First-principles data

Q: What does r2SCAN give for orthorhombic SrGa2As2O7 in Pnma, orthorhombic?
A: The bulk elastic modulus is 52 GPa.

Q: What does r2SCAN give for rhombohedral Al6C3N2 in R-3m, rhombohedral?
A: The bulk elastic modulus is 178 GPa.